Calculated properties

Crystal & Space group & System & Functional & Bond distance r_Cd–Se (bond with the largest elongation, shear strain 38.5%) [Å] & Bond distance r_Cd–Se (bond with the largest elongation, shear strain 42%) [Å] & Bond distance r_Cd–Se (bond with the largest elongation, shear strain 45.5%) [Å] & Bond distance r_Cd–Se (bond with the largest elongation, shear strain 47.2%) [Å] & Bond distance r_Cd–Se (bond with the largest elongation, shear strain 49%) [Å] \\
\hline
cubic CdSe & F-43m & fully relaxed (111)[11-2] shear deformation & DFT-r2SCAN & 2.703 & 2.713 & 2.724 & 2.730 & 2.736 \\